trigonal ordered ZnS0.5Se0.5 (#156); WC; calculated band gap: 1.43 eV
Sc4ZrAg5 (P4/mmm); GGA-PBEsol; atomic volume: 19.4 Å³ per atom
cubic RuCrCoGa (#216); MACE-MPA-0 (machine-learned potential); Hill shear modulus: 78.64 GPa; E_Hill: 206.1 GPa; C11: 239.9 GPa; C12: 151.8 GPa; C44: 115.9 GPa; Hill-averaged Poisson ratio: 0.310
YInF6 (R-3); r²SCAN; Hill shear modulus: 15.14 GPa; E_Hill: 26.59 GPa; C11: 25.58 GPa; C12: -17.28 GPa; C13: 9.25 GPa